{"formula": "amorphous InGaZnO4 of low density (4.75 g/cm³)", "case": "O atom (neighbours Zn at 1.97 Å (which has 4 O), In at 2.06 Å (4 O), In at 2.10 Å (5 O); 2.63 Å from the defect) at an O vacancy (charge +1; the missing O was bonded to 3 In; nearest metals In at 2.1 Å, In at 2.3 Å, In at 2.5 Å, Ga at 3.2 Å and Zn at 3.6 Å)", "xc": "r2SCAN meta-GGA", "remark": "a learned potential made the glass; it may ionize in a larger cell; this form is never the stable one in HSE06", "s-orbital spin population in the atom's PAW sphere [electrons]": 0.011, "on-site p spin magnetisation within the PAW radius [electrons]": 0.031}
{"formula": "a-InGaZnO (In:Ga:Zn = 3:1:2)", "case": "O atom (neighbours Ga at 1.88 Å (which has 4 O), Ga at 1.89 Å (4 O), Ga at 1.90 Å (3 O); 3.1 Å from the defect) at an O vacancy (charge +1; the missing O was bonded to 2 In, 1 Ga and 1 Zn; nearest metals Ga at 1.8 Å, In at 2.2 Å, In at 2.6 Å, Zn at 2.7 Å and Ga at 3.7 Å)", "xc": "r2SCAN meta-GGA", "remark": "a learned potential made the glass; it may ionize in a larger cell; this form is never the stable one in HSE06", "s-orbital spin population in the atom's PAW sphere [electrons]": 0.007, "on-site p spin magnetisation within the PAW radius [electrons]": 0.046}
{"formula": "amorphous In-Ga-Zn oxide (In:Ga:Zn = 3:1:1)", "case": "In atom (neighbours O at 2.11, 2.12, 2.15, 2.18 and 2.24 Å; nearest metal Ga at 3.00 Å; 2.11 Å from the defect) at an O vacancy (charge +1; the missing O was bonded to 3 In; nearest metals In at 2.0 Å, In at 2.1 Å, In at 2.3 Å, In at 3.3 Å and Ga at 3.6 Å)", "xc": "HSE06 on r2SCAN geometries", "remark": "a learned potential made the glass; it may ionize in a larger cell; this form is never the stable one in HSE06", "s-orbital spin population in the atom's PAW sphere [electrons]": 0.044, "on-site p spin magnetisation within the PAW radius [electrons]": 0.029, "on-site d spin population (PAW sphere) [electrons]": 0.009}
{"formula": "amorphous oxide of Ga and Zn in the atomic ratio 1:5", "case": "O atom (neighbours Zn at 1.91 Å (which has 4 O), Zn at 1.97 Å (4 O), Zn at 1.99 Å (4 O), Zn at 2.00 Å (4 O); 2.66 Å from the defect) at interstitial H (charge 0; as H on metal; nearest metals Zn at 1.8 Å, Zn at 1.8 Å, Zn at 2.6 Å, Zn at 2.7 Å and Zn at 3.1 Å)", "xc": "HSE06 on r2SCAN geometries", "remark": "a learned potential made the glass; the structure isn't a minimum in HSE06; this form is never the stable one in HSE06", "s-orbital spin population in the atom's PAW sphere [electrons]": 0.002, "on-site p spin magnetisation within the PAW radius [electrons]": 0.065}